| Crystal | Space group | System | Theory | PBEsol+U+V max. site moment [μ_B] |
|---|---|---|---|---|
| melilite CoO7Si2Sr2 | - | element: Co | PBEsol+U+V (U and V by linear response) | 2.51 |
| TiV3O9 | Cc | element: V | PBEsol+U+V (U and V by linear response) | 0.69 |